Calculated properties

inverse spinel MgGa₂O₄ [Imma], under uniaxial strain of -2.4% in the [010] direction, other dimensions fixed by PBE -> CBM effective mass 0.26 m₀
trigonal MoSeS [P3̄m1], (0001) in-plane biaxial strain of +0.8% by GFN1-xTB (tight binding) (remark: doubtful: it relaxed to a cell whose proportions differ from the given one's by over 8%) -> CBM effective mass 0.79 m₀